First-principles data

Crystal, Space group, Case, Theory, Remark, Result
aqueous cleavage of the Si-H bond of Si(SiH3)(CH3)(OH)-H (a cluster model of silicon with carbon) by water, -, "3 additional explicit water molecules, pure water, associative mechanism", r2SCAN-D4/SMD//B3LYP-D4, this method missed its lab check; the change with temperature is unreliable, per-bond log10 TST rate (rate in s⁻¹) in water alone at T = 80 °C -3.2; per-bond log10 TST rate (rate in s⁻¹) in water alone at T = 160 °C -1.9
Y4RuCd, #216, DFT-r2SCAN optimised crystal structure, r2SCAN + Boltzmann transport with a constant mean free path, "this method missed its lab check; the bands' parts of the mean Hall coefficient nearly cancel, so unequal scattering could change even its sign", "ordinary RH at 295 K (low-field limit, negative if electron-like) 1.46 ×10⁻¹⁰ m³/C"
gaseous MoCl5(NHMe), -, name: pentachloro(methylamido)molybdenum, ωB97M-V//ωB97X-D3(BJ), the ion is at best metastable, energy change of the cation on relaxation from the neutral geometry -1.06 eV
a-In–Ga–Zn–O with cation ratio In:Ga:Zn = 2:1:1, -, "Zn atom (neighbours O at 1.90, 1.91 and 2.02 Å; H at 1.70 Å; nearest metal In at 2.97 Å; 1.7 Å from the defect) at an O vacancy holding one H (charge +1; as H on metal; the missing O was bonded to 3 In and 1 Zn; nearest metals Zn at 1.9 Å, In at 2.2 Å, In at 2.4 Å, In at 2.6 Å and In at 3.5 Å)", LAK on r2SCAN geometries, such values missed their lab check; a learned potential made the glass, ⁶⁷Zn quadrupole coupling constant (C_Q) 19.5 MHz; asymmetry ηQ of the quadrupole coupling tensor 0.24
InGaZnO4 (amorphous), -, "O atom (bonded to 2 In and 1 Zn; 3.21 Å from the defect) at an O vacancy (charge 0; the missing O was bonded to 1 In, 1 Ga and 1 Zn; nearest metals In at 1.8 Å, Zn at 1.9 Å, Ga at 2.3 Å, In at 2.9 Å and In at 3.5 Å)", r²SCAN, such values missed their lab check; a learned potential made the glass, ¹⁷O quadrupole coupling constant (C_Q) 4.78 MHz; asymmetry ηQ of the quadrupole coupling tensor 0.38
reaction [Ce(HO2)2(H2O)5]⁺ ⇌ [Ce(HO2)2(OH)(H2O)3] + H2O + H⁺ in aqueous solution, -, "ligand, in any protonation state: peroxide", ωB97M-V/SMD//B3LYP-D4 with 12 explicit outer waters, this method missed its lab check; the method's mean absolute error on like measurements is 1.6 log units, "acidity constant pK_a at 25 °C 13.1; standard free energy of reaction (ΔG°_r, 25 °C) 75.0 kJ/mol"
gas-phase dissociative electron attachment e⁻ + MoOCl(NEt2) → MoO(NEt2) + Cl⁻, -, -, ωB97M-V//ωB97X-D3(BJ), not checked against measurements; a ground state's spin is unsure, thermochemical threshold Eth(0 K) 0.90 eV
monoclinic HfO2, -, "gold-for-hafnium substitution (Au_Hf), overall spin moment 1 μB when the defect charge is 0, 0 μB when it is -1", DD-r2SCAN + one-dimensional multiphonon theory with HSE06 coupling, "one charge is never the lowest (negative U); the host also self-traps holes; from an extrapolated curve; such values missed their lab check badly, and real capture can be far faster", hole capture cross section by direct multiphonon emission at room temperature for the defect in charge state -1 8e-15 cm²
bare Ru(0001), -, "(cyclopentadienyl)tris(dimethylamido)hafnium adsorbed on a full inhibitor layer of ethanethiol (bound by EtSH → C2H5S* + ½ H2; 6.3 per nm²), 1.57 nm² cell, gas at 10 Pa", transition-state theory on optB88-vdW//r2SCAN+rVV10, not checked against measurements; with estimated vibrations, "log10 θeq of the intact molecule at 250 °C, neglecting reactions -8.4"
"Sc(CH3CH(CH2)CH3)Br2(ad) + H(ad) → ScBr2(ad) + CH3CH(CH3)CH3(ad) (Al3Sc(111) slab, Al/Sc termination)", -, -, optB88-vdW//rev-vdW-DF2, "the same calculation in rev-vdW-DF2 missed its lab check; the saddle is only one stage's, and another may be higher; DFT didn't follow the whole path", energy barrier measured from the isolated adsorbed reactants 0.78 eV
gas-phase dissociative electron attachment e⁻ + TiCpH3 → TiCpH2 + H⁻, -, -, PBE0-D3(BJ)//ωB97X-D3(BJ), not checked against measurements, thermochemical threshold Eth(0 K) 1.66 eV
gaseous iBu, -, name: isobutyl radical, B2GP-PLYP-D3(BJ)//ωB97X-D3(BJ), -, electron affinity (adiabatic) -0.01 eV
one NH3 molecule on free-standing graphene with a six-atom hole (one ring) whose 6 rim atoms each carry one H, -, -, transition-state theory on rev-vdW-DF2 on r2SCAN+rVV10 geometries, "not checked against measurements; rough, by a factor of ten or more; no tunnelling", "log10 k (through-sheet barrier-crossing rate k in s⁻¹ per opening, from gas at 1 bar, 25 °C) -26.8; log10 k (through-sheet barrier-crossing rate k in s⁻¹ per opening, from gas at 1 bar, 400 °C) -9.3"
amorphous SiO2 with 4.1 OH per nm², -, "reaction O-H* + RuO4 → O-RuO3(OH)* at a full inhibitor layer of 1,2,4-triazole (bound by triazole + OH* → C2H2N3* + H2O; 3.4 per nm²), less one molecule per cell,, 1.45 nm² cell, gas at 10 Pa", transition-state theory on HSE06-D3(BJ)//r2SCAN+rVV10, not checked against measurements; one patch of a glass that a learned potential made; the slab has a lower form; with estimated vibrations, "log10 of the surface reaction rate constant relative to the adsorbed state, k in s⁻¹, T = 250 °C -2.2"
AlAs, F-43m, "antiphase boundary on (110), after sliding sideways from the ideal structure, with 2×10²⁰ free holes per cm³", r²SCAN, -, expansion normal to the fault plane 0.082 Å
a-TiO2 (4.1 OH/nm²), -, "MoO2Cl2 adsorbed on a full inhibitor layer of butylphosphonic acid (bound by BuPO3H2 + OH* → PC4H10O3* + H2O; 3.4 per nm²), 1.46 nm² periodic slab model", ωB97M-V//r2SCAN+rVV10, not checked against measurements; one patch of a glass that a learned potential made, molecular adsorption energy (negative if bound) -0.79 eV